Computed values

AgNbO3 [Pbcm, #57] by r²SCAN+rVV10 => K0 159 GPa
ScInGa2S6 [P31] by r²SCAN => K0 30 GPa